r2SCAN meta-GGA predicts that orthorhombic YNiGe₂ (yttrium nickel germanide) (Cmcm) has a phonon energy at which the cumulative resistivity at 77 K reaches 50% of its total of 12 meV.
r2SCAN meta-GGA gives tetragonal Sr₂CuInO₃S (P4/nmm) a pressure coefficient of the highest-frequency mode of 10.6 cm-1/GPa, a γ_i of the highest-frequency mode of 1.49, a γ_min for phonon modes with ω ≥ 50 cm-1 of 0.21 and a B of 92 GPa.
r2SCAN+rVV10 and r2SCAN predicts that orthorhombic Cd₄Te₃Se (Pmm2) has a strongest IR peak position of 143 cm^-1, an integrated intensity of the strongest infrared absorption band of 262 km/mol, a sum of infrared (IR) band intensities of 1069 km/mol and a highest infrared-active longitudinal optical mode frequency of 188 cm^-1.
r2SCAN + SOC predicts that beta-iron tetraphosphide (C2/c) (remark: The undoped crystal's own electrons and holes change the coefficient by 10 μV/K or more up to 10¹⁸ per cm³ at 900 K, and the second set's often at heavier doping and lower temperature too. Those values hang on the gap, and on giving electrons and holes the same relaxation time. r2SCAN usually makes a gap too narrow) has an equilibrium electron-hole pair density of the undoped crystal at 600 K of 6.8e+15 cm⁻³ and an equilibrium electron-hole pair density of the undoped crystal at 900 K of 5.3e+17 cm⁻³.
r2SCAN + SOC gives mobile electrons in monoclinic SrCa₄O₅ (strontium calcium oxide) (C2/m) a thermoelectric power at 600 K and a carrier density of 1e+18 cm⁻³ of -618 μV/K, a thermoelectric power at 600 K and a carrier density of 1e+19 cm⁻³ of -421 μV/K, a thermoelectric power at 600 K and a carrier density of 1e+20 cm⁻³ of -229 μV/K and a thermoelectric power at 600 K and a carrier density of 1e+21 cm⁻³ of -78 μV/K.
r2SCAN meta-GGA predicts that rhombohedral In₃AlO₆ (indium aluminum oxide) (R3̄) has a 298 K rms displacement ⟨u_c²⟩^(1/2) of indium atoms of 0.063 Å, an rms displacement of In perpendicular to c at 298 K of 0.060 Å, a 298 K rms displacement ⟨u_c²⟩^(1/2) of aluminum atoms of 0.064 Å, an rms displacement of Al perpendicular to c at 298 K of 0.062 Å, a 298 K rms displacement ⟨u_c²⟩^(1/2) of oxygen atoms of 0.073 Å and an rms displacement of O perpendicular to c at 298 K of 0.070 Å.
PBEsol + SOC gives orthorhombic SrCuSn₂ intermetallic (Cmcm) a plasma energy ħω_p of 4.4 eV, a square root of the mean-square Fermi velocity of 0.72 ×10⁶ m/s, an electronic density of states N(E_F) for both spin directions of 0.35 per eV per atom, an EPC constant λ of 0.52, a transport EPC parameter of 0.54 and a phonon energy at which the cumulative transport electron-phonon coupling reaches half its total of 7.0 meV.
r2SCAN meta-GGA predicts that rhombohedral MgZr(BO₃)₂ (R3̄) (at 300 K) has a cubic anharmonicity of the forces at classical thermal amplitudes as a percentage of the harmonic term of 13, a four-phonon scattering as a percentage of all scattering of heat-carrying phonons of 4 and a percentage of κ_lat carried by phonon coherences of 3.